DFT results

transition-state theory on optB88-vdW//r²SCAN+rVV10 predicts that the reaction Mn(iPr-amd)2 → Mn(iPr-amd)* + iPr-amd* (Mn(iPr-amd)2 = bis(N,N'-diisopropylacetamidinato)manganese) on TiN (100), bare (1.78 nm² cell, gas at 10 Pa) (remark: r2SCAN+rVV10 missed its lab check on sticking probabilities; from a constrained structure, not a true saddle; the product can fall back, so it assumes a further step that takes 1 s; with estimated vibrations) has a log10 of the net turnover frequency in s⁻¹ at 150 °C, neglecting competing reactions of 3.6, a log10 of the net turnover frequency in s⁻¹ at 250 °C, neglecting competing reactions of 4.1, a log10 of the net turnover frequency in s⁻¹ at 350 °C, neglecting competing reactions of 4.0 and a log10 of the net turnover frequency in s⁻¹ at 450 °C, neglecting competing reactions of 2.2.
transition-state theory on r²SCAN+rVV10 predicts that the reaction MoCl5 → MoCl4* + Cl* at a full inhibitor layer of octylphosphonic acid (bound by OctPO3H2 → OctPO3H2*; 4.5 per nm²) on amorphous Al₂O₃ surface bearing 7.2 OH groups per nm² (1.11 nm² cell, gas at 10 Pa) (remark: not checked against measurements; from a constrained structure, not a true saddle; one patch of a glass that a learned potential made; the final products' energy is unknown; the reference layer relaxed to a lower form; the slab has a lower form; with estimated vibrations) has a log10 of the net turnover frequency in s⁻¹ at 250 °C, neglecting competing reactions of -43.9, a log10 of the net turnover frequency in s⁻¹ at 400 °C, neglecting competing reactions of -34.6 and a log10 of the net turnover frequency in s⁻¹ at 550 °C, neglecting competing reactions of -28.7.
transition-state theory on ωB97M-V//r²SCAN+rVV10 gives the reaction O-[C3H9Si]* + HfCl4 → O-HfCl3* + [C3H9Si]Cl at a full inhibitor layer of (dimethylamino)trimethylsilane (bound by SiMe3(NMe2) + H* → SiC3H9* + C2H7N; 3.1 per nm²) on hydroxylated monoclinic HfO2(-111), with 2.3 terminal OH and 2.3 bridging OH per nm² (1.31 nm² cell, gas at 10 Pa) (remark: not checked against measurements; a higher saddle may lie on the way; with estimated vibrations) a log10 of the net turnover frequency in s⁻¹ at 150 °C, neglecting competing reactions of -25.0, a log10 of the net turnover frequency in s⁻¹ at 250 °C, neglecting competing reactions of -20.5 and a log10 of the net turnover frequency in s⁻¹ at 350 °C, neglecting competing reactions of -17.4.
transition-state theory on rev-vdW-DF2//r²SCAN+rVV10 gives the reaction Hf(NMe2)4 → C8H23HfN4* + H* (by C-H scission; Hf(NMe2)4 = tetrakis(dimethylamido)hafnium) at a full inhibitor layer of aniline (bound by aniline → C6H6N* + ½ H2; 2.7 per nm²), less one molecule per cell, on bare W(110) (1.48 nm² cell, gas at 10 Pa) (remark: not checked against measurements; assumes that the H is carried off; with estimated vibrations) a log10 of the net turnover frequency in s⁻¹ at 150 °C, neglecting competing reactions of -3.5, a log10 of the net turnover frequency in s⁻¹ at 250 °C, neglecting competing reactions of -4.1 and a log10 of the net turnover frequency in s⁻¹ at 350 °C, neglecting competing reactions of -4.5.
transition-state theory on rev-vdW-DF2//r²SCAN+rVV10 gives the reaction Ru(tmm)(CO)3 → Ru(tmm)(CO)2* + CO* (Ru(tmm)(CO)3 = tricarbonyl(trimethylenemethane)ruthenium) at a full inhibitor layer of diethyl disulfide (bound by Et2S2 → 2 C2H5S*; 2.5 per nm²), less one molecule per cell, on clean Ru(0001) (1.57 nm² cell, gas at 10 Pa) (remark: not checked against measurements; from a constrained structure, not a true saddle; the inhibitors move aside, over an unknown barrier; with estimated vibrations) a log10 of the net turnover frequency in s⁻¹ at 150 °C, neglecting competing reactions of 4.2, a log10 of the net turnover frequency in s⁻¹ at 250 °C, neglecting competing reactions of 4.2 and a log10 of the net turnover frequency in s⁻¹ at 350 °C, neglecting competing reactions of 4.1.
transition-state theory on ωB97M-V//r²SCAN+rVV10 predicts that the reaction O-[C3H9Si]* + Co(iPr-amd)2 → O-Co(iPr-amd)* + [C3H9Si]iPr-amd (Co(iPr-amd)2 = bis(N,N'-diisopropylacetamidinato)cobalt) at a full inhibitor layer of (dimethylamino)trimethylsilane (bound by SiMe3(NMe2) + H* → SiC3H9* + C2H7N; 2.8 per nm²), less one molecule per cell, on amorphous SiO2 with 4.1 OH per nm² (1.45 nm² cell, gas at 10 Pa) (remark: not checked against measurements; a higher saddle may lie on the way; an unconfirmed saddle; one patch of a glass that a learned potential made; the separated products may be too high; the slab has a lower form; with estimated vibrations) has a log10 of the net turnover frequency in s⁻¹ at 150 °C, neglecting competing reactions of -30.7, a log10 of the net turnover frequency in s⁻¹ at 250 °C, neglecting competing reactions of -25.8 and a log10 of the net turnover frequency in s⁻¹ at 350 °C, neglecting competing reactions of -22.5.
transition-state theory on r²SCAN+rVV10 predicts that the reaction [C4H9S]* + Hf(MeCp)2Me2 → Me* + [C4H9S]Hf(MeCp)2Me (Hf(MeCp)2Me2 = dimethylbis(methylcyclopentadienyl)hafnium) at a full inhibitor layer of butanethiol (bound by BuSH → C4H9S* + ½ H2; 6.1 per nm²), less one molecule per cell, on bare Cu(111) (1.48 nm² cell, gas at 10 Pa) (remark: not checked against measurements; an inhibitor lifts off the surface, over an unknown barrier; from a constrained structure, not a true saddle; the final products' energy is unknown; with estimated vibrations) has a log10 of the net turnover frequency in s⁻¹ at 150 °C, neglecting competing reactions of -44.3, a log10 of the net turnover frequency in s⁻¹ at 250 °C, neglecting competing reactions of -36.3 and a log10 of the net turnover frequency in s⁻¹ at 350 °C, neglecting competing reactions of -30.8.
transition-state theory on ωB97M-V//r²SCAN+rVV10 gives the reaction Ru(cymene)(chd·H)* + H2 → RuH(cymene)(chd·H)* + H* (with that H on an atom that held the fragment) on β-Si3N4(0001) with 6.0 OH and 6.0 NH per nm², carrying the product of O-H* + Ru(cymene)(chd) → O-Ru(cymene)(chd·H)* (1.50 nm² cell, gas at 10 Pa) (remark: not checked against measurements; a by-product's leaving isn't counted; a lower path may exist; a product has no bond to the surface, and might desorb; other bonds change too; the product can fall back, so it assumes a further step that takes 1 s; the slab has a lower form; with estimated vibrations) a log10 of the net turnover frequency in s⁻¹ at 150 °C, neglecting competing reactions of -9.7, a log10 of the net turnover frequency in s⁻¹ at 250 °C, neglecting competing reactions of -6.9, a log10 of the net turnover frequency in s⁻¹ at 350 °C, neglecting competing reactions of -5.7 and a log10 of the net turnover frequency in s⁻¹ at 450 °C, neglecting competing reactions of -6.1.